{"compound": "α-cristobalite SiO2(101) slab terminated by 2.4 Me3SiO and 2.4 OH groups per nm² of surface", "system": "C atom (in C3H6O; bonded to O and 2 C, and to C of the surface) of reacted acetone (turned into C4H9O (with CH3 from the slab, on Si)), at a coverage of 0.61/nm²", "method": "r2SCAN ΔSCF on r2SCAN+rVV10 geometries", "remark": "its lab check passed, but had no case like this; one of several forms of this termination; other products may be lower", "C 1s binding energy (referenced to the vacuum level of the adsorbate-free surface, calibrated to one measured line) [eV]": 291.21}
{"compound": "bare (0001)-oriented ruthenium surface", "system": "C atom (bonded to H, O and C, and to 2 Ru of the surface) of intact adsorbed MeCHO, at a coverage of 0.99/nm²", "method": "PBEsol ΔSCF on r2SCAN+rVV10 geometries", "remark": "at best metastable, as a reacted form is lower", "C 1s BE (vs. EF, one-point calibration to experiment) [eV]": 285.75}